Calculated properties

ZnInGaO$_{4}$ [R3m], beryllium replacing zinc (Be$_{Zn}$), ordered structure, neutral defects, concentration 1 × 10²⁰ cm⁻³, directionally averaged by r2SCAN + T-matrix and Boltzmann transport (remark: this method missed its lab check; the real, disordered material conducts heat much less well) -> lattice thermal conductivity at 300 K (with only the defect's mass change) 23.2 W/(m K), lattice thermal conductivity at 300 K (with only the defect's force-constant change) 23.0 W/(m K)
3C-SiC, phosphorus replacing carbon (P$_{C}$), q = +1, without phonon-carrier scattering by PBEsol (partly with r2SCAN force constants) + T-matrix and Boltzmann transport (remark: the same calculation in r2SCAN missed its lab check on dopants that give free carriers; the defect's scattering is probably a little low; may not be converged in the phonon mesh) -> lattice thermal conductivity at 300 K (1e17 defects/cm³) 482 W/(m K), lattice thermal conductivity at 300 K (1e18 defects/cm³) 476 W/(m K), lattice thermal conductivity at 300 K (1e19 defects/cm³) 434 W/(m K), lattice thermal conductivity at 300 K (1e20 defects/cm³) 300 W/(m K), lattice thermal conductivity at 300 K (1e21 defects/cm³) 157 W/(m K)
α-Ga2O3 [R-3c], interstitial Fe, charge +2, 4 unpaired electrons, no free-carrier scattering, 1e20 defects/cm³, averaged over directions by PBEsol (partly with r2SCAN force constants) + T-matrix and Boltzmann transport (remark: the same calculation in r2SCAN missed its lab check on dopants that give free carriers; the defect's scattering is probably a little low; leaves out scattering by the defect's spin or reorientation) -> lattice thermal conductivity at 300 K (free paths limited by boundaries to 20 nm) 4.74 W/(m K), lattice thermal conductivity at 300 K (free paths limited by boundaries to 100 nm) 6.70 W/(m K), lattice thermal conductivity at 300 K (free paths limited by boundaries to 1000 nm) 9.53 W/(m K)
cubic GaP, oxygen replacing phosphorus (O$_{P}$), net charge +1 per defect, number density 1 x 10^20/cm^3, scattering by free charge carriers excluded by PBEsol (partly with r2SCAN force constants) + T-matrix and Boltzmann transport (remark: the same calculation in r2SCAN missed its lab check on dopants that give free carriers; rough, as an atom is too loosely held to be harmonic) -> lattice thermal conductivity at 300 K (with only the defect's mass change) 92.4 W/(m K)
zincblende InAs [F$\bar{4}$3m], interstitial hydrogen atom (H$_{i}$), net charge +1 per defect, number density 1 x 10^20/cm^3, scattering by free charge carriers excluded by HSE06 (partly with r2SCAN force constants) + T-matrix and Boltzmann transport (remark: the same calculation in r2SCAN missed its lab check on dopants that give free carriers; the defect's scattering is probably a little low; rough, as an atom is too loosely held to be harmonic) -> lattice thermal conductivity at 300 K (with only the defect's force-constant change, as if it had no mass) 13.6 W/(m K)
α-Al$_{2}$O$_{3}$ [R$\bar{3}$c], phosphorus replacing oxygen (P$_{O}$), charge q = 0, spin moment 1 μ$_{B}$, n$_{def}$ = 1×10²⁰ cm⁻³, orientationally averaged by HSE06 (partly with r2SCAN force constants) + T-matrix and Boltzmann transport (remark: the same calculation in r2SCAN missed its lab check; leaves out scattering by the defect's spin or reorientation) -> lattice thermal conductivity at 300 K (free paths limited by boundaries to 20 nm) 10.3 W/(m K), lattice thermal conductivity at 300 K (free paths limited by boundaries to 100 nm) 16.0 W/(m K), lattice thermal conductivity at 300 K (free paths limited by boundaries to 1000 nm) 23.3 W/(m K)
2H-AlN, zinc replacing aluminum (Zn$_{Al}$), defects of charge -1 at 1×10²⁰ cm⁻³, no scattering by free electrons or holes, mean over crystal directions by HSE06 (partly with r2SCAN force constants) + T-matrix and Boltzmann transport (remark: the same calculation in r2SCAN missed its lab check on dopants that give free carriers; the defect's scattering is probably a little low) -> lattice thermal conductivity at 300 K (free paths limited by boundaries to 20 nm) 29.1 W/(m K), lattice thermal conductivity at 300 K (free paths limited by boundaries to 100 nm) 60.8 W/(m K), lattice thermal conductivity at 300 K (free paths limited by boundaries to 1000 nm) 102 W/(m K)
cubic diamond (C), substitutional selenium (Se$_{C}$), q = +2, without phonon-carrier scattering by r2SCAN + T-matrix and Boltzmann transport (remark: this method missed its lab check on dopants that give free carriers; rough, as it's largely extrapolated to long waves) -> lattice thermal conductivity at 300 K (1e21 defects/cm³) 164 W/(m K)
beta-Si$_{3}$N$_{4}$, interstitial oxygen atom (O$_{i}$), charge q = 0, n$_{def}$ = 1×10²⁰ cm⁻³ by r2SCAN + T-matrix and Boltzmann transport (remark: this method missed its lab check; this method makes the pure crystal's conductivity far too high) -> lattice thermal conductivity at 300 K (perpendicular to c) 102 W/(m K), lattice thermal conductivity at 300 K (along c) 203 W/(m K)
zincblende GeSi, phosphorus replacing germanium (P$_{Ge}$), ordered host, 1×10²⁰ defects per cm³ in charge state +1, excluding free-carrier scattering by r2SCAN + T-matrix and Boltzmann transport (remark: this method missed its lab check on dopants that give free carriers; the real, disordered material conducts heat much less well) -> lattice thermal conductivity at 300 K (free paths limited by boundaries to 20 nm) 8.79 W/(m K), lattice thermal conductivity at 300 K (free paths limited by boundaries to 100 nm) 21.1 W/(m K), lattice thermal conductivity at 300 K (free paths limited by boundaries to 1000 nm) 48.7 W/(m K)
B4 ZnO, erbium replacing zinc (Er$_{Zn}$), +1 charge state, excluding phonon scattering by free carriers, isotropic average by r2SCAN + T-matrix and Boltzmann transport (remark: this method missed its lab check on dopants that give free carriers; the defect's scattering is probably a little low) -> lattice thermal conductivity at 300 K (1e17 defects/cm³) 48.0 W/(m K), lattice thermal conductivity at 300 K (1e18 defects/cm³) 47.1 W/(m K), lattice thermal conductivity at 300 K (1e19 defects/cm³) 41.7 W/(m K), lattice thermal conductivity at 300 K (1e20 defects/cm³) 26.5 W/(m K), lattice thermal conductivity at 300 K (1e21 defects/cm³) 10.1 W/(m K)
diamond cubic Si, substitutional chlorine (Cl$_{Si}$), q = +1, without phonon-carrier scattering by r2SCAN + T-matrix and Boltzmann transport (remark: this method missed its lab check on dopants that give free carriers; rough, as its electronic state depends on the k-points; rough, as an atom is too loosely held to be harmonic; its structure depends on the supercell's size) -> lattice thermal conductivity at 300 K (1e17 defects/cm³) 163 W/(m K), lattice thermal conductivity at 300 K (1e18 defects/cm³) 155 W/(m K), lattice thermal conductivity at 300 K (1e19 defects/cm³) 120 W/(m K), lattice thermal conductivity at 300 K (1e20 defects/cm³) 58.4 W/(m K)